Computed values

1. β-Si3N4(0001) substrate with reactive-site densities of 6.0 NH2/nm² and 6.0 NH/nm², reaction N-H* + SiMe3(NC4H8) → N-SiMe3* + pyrrolidine (first ligand exchange), periodic surface cell, 1.50 nm²: ωB97M-V//r2SCAN+rVV10 (remark: r2SCAN+rVV10 missed its lab check on barriers) Ea (relative to the adsorbed state) 1.71 eV, ΔE‡ measured from the infinitely separated reactants 1.01 eV, reverse barrier from the adsorbed products 1.76 eV, energetic span of the reaction path, desorption included (largest rise from any state to a later one) 1.71 eV
2. Cu2O(100) with 5.6 bridging OH per nm² (a model of copper's native oxide), carrying the product of O-H* + Ru(PhEt)(Et-chd) → O-Ru(PhEt)(Et-chd·H)*, reaction Ru(PhEt)(Et-chd·H)* + H2 → Ru(Et-chd·H)(H2)* + PhEt, simulation cell cross-section 1.43 nm²: rev-vdW-DF2//r2SCAN+rVV10 (remark: not checked against measurements; a lower path may exist; from a constrained structure, not a true saddle) activation energy Ea referenced to the adsorbed state 0.84 eV, transition-state level, with the zero of energy at the separated reactants 0.75 eV
3. Si(111) with every top Si atom bearing a single H, etch step (*Si)SiCl3 + HF(g) → *SiH + SiCl3F(g) (HF breaking the last Si-Si back bond), 1.15 nm^2 surface supercell: ωB97M-V//r2SCAN+rVV10 with a CCSD(T) cluster correction (remark: r2SCAN+rVV10 missed its lab check on barriers) activation energy Ea, referenced to the adsorbed state 2.20 eV, relative energy of the transition state, with the separated reactants as zero 2.03 eV, reverse barrier from the adsorbed products 3.15 eV
4. amorphous SiO2 with an OH coverage of 4.1 nm⁻², etch step (*O)SiF3 + HCl(g) → *OH + SiClF3(g) (HCl breaking the last Si-O back bond; once the site has reacted with 2 HF), initial Si site coordination: 3 F at 1.57/1.57/1.57 Å + 1 O at 1.59 Å, A_cell = 1.45 nm²: RPBE//r2SCAN+rVV10 (remark: r2SCAN+rVV10 missed its lab check on barriers; one patch of a glass that a learned potential made; one site of one small amorphous model; the surface is metastable, as it has a lower form) activation energy Ea, referenced to the adsorbed state 1.58 eV, relative energy of the transition state, with the separated reactants as zero 1.40 eV, reverse barrier from the adsorbed products 1.13 eV